First-principles data

Within HSE06 hybrid DFT, Se on O's site in monoclinic HfO2 (P21/c) (on the O site with 3 Hf neighbours at a mean 2.08 Å, net spin 0 μB at charge +6 and 1 μB at charge +5, in a metastable form at charge +5) (remark: it has rearranged away from the named sites; one charge is never the lowest (negative U); an unsure charge correction; the host also self-traps holes; such energies were too low in their lab check) is found to have a vertical photoionization energy (hole release from charge +6) of 3.31 eV.